With r2SCAN meta-GGA, we obtain for triclinic barium indium plutonium oxide (Ba2InPuO6) (space group No. 2) a ΔHf of -2.87 eV/atom.
Calculations on cubic francium sodium cerium fluoride (Fr2NaCeF6) (space group No. 225) with r2SCAN+U yield a ΔHf of -3.53 eV/atom.